According to PBEsol, Ti2CrCo (Fm-3m, No. 225) has a DOS within ~0.4 eV of EF of 1.068 states/eV per atom, a spin polarization P close to the Fermi level of -26.59 % and a largest on-site spin moment of 0.565 μ_B.

According to LDA, PdPtSb2 (P-3m1, No. 164) has a DOS within ~0.2 eV of EF of 0.508 states/eV per atom and an average Fermi velocity of 6.838 10⁵ m/s.

According to HISS, the (11-20) surface of MgCo4Ga3 (R-3m) (4.0 Å film) (remark: doubtful: it includes the strain energy of another functional's geometry) has a γ_surf of 0.3 J m⁻².

At the PBEsol level, zirconium monogermanide (Cmcm, No. 63) shows a heat of formation of -0.9 eV atom⁻¹.